| compound | system | functional | remark | fragmentation energy at 0 K [eV] |
|---|---|---|---|---|
| the gas-phase dissociation BCl2(iPr-amd)⁻ → BCl(iPr-amd)⁻ + Cl | iPr-amd: N,N'-diisopropylacetamidinato | ωB97M-V//ωB97X-D3(BJ) | not checked against measurements | 4.03 |
| gas-phase dissociation WCl4(OiPr)2⁻ → WCl3(OiPr)2⁻ + Cl | - | ωB97M-V//ωB97X-D3(BJ) | not checked against measurements; far from the other functionals | 3.60 |
| the gas-phase dissociation In(NH2)(NHtBu)2⁺ → In(NH2)(NHtBu) + NHtBu⁺ (rearranged) | - | ωB97M-V//ωB97X-D3(BJ) | not checked against measurements | 0.45 |
| gas-phase dissociation ScCl2(OtBu)⁻ → ScCl2⁻ + OtBu | - | ωB97M-V//ωB97X-D3(BJ) | not checked against measurements; unsure, as CCSD(T) disagrees | 4.80 |
| the gas-phase dissociation CrCpF⁺ → CrCp⁺ + F | - | ωB97M-V//ωB97X-D3(BJ) | not checked against measurements | 4.83 |
| the gas-phase dissociation CoCp(CO)(NMe3)⁻ (in loosely held pieces) → Co(CO)(NMe3) + Cp⁻ | - | ωB97M-V//ωB97X-D3(BJ) | not checked against measurements; spin-contaminated | 1.59 |
| gas-phase dissociation SePh2⁺ → SePh⁺ + Ph | - | ωB97M-V//ωB97X-D3(BJ) | not checked against measurements | 3.73 |
| the gas-phase dissociation CoCp(CO)(SMe2)⁺ → CoCp(CO)⁺ + Me2S | - | ωB97M-V//ωB97X-D3(BJ) | not checked against measurements; the double hybrid and the other functionals disagree; a ground state's spin is unsure | 2.02 |
| gas-phase dissociation SnMe3(NiPr2)⁻ → SnMe2(NiPr2)⁻ + CH3 | - | ωB97M-V//ωB97X-D3(BJ) | not checked against measurements; the ion is at best metastable | 0.52 |
| gas-phase dissociation Pt(OH)(acac)⁻ → Pt(acac)⁻ + OH | acac: acetylacetonato | ωB97M-V//ωB97X-D3(BJ) | not checked against measurements | 4.07 |
| the gas-phase dissociation SbH(tBu)2⁺ → Sb(tBu)2 + H⁺ | - | ωB97M-V//ωB97X-D3(BJ) | not checked against measurements | 8.76 |
| gas-phase dissociation Sn(dmae)2⁺ → Sn(dmae)⁺ + dmae | dmae: 2-dimethylaminoethoxo | ωB97M-V//ωB97X-D3(BJ) | not checked against measurements | 2.61 |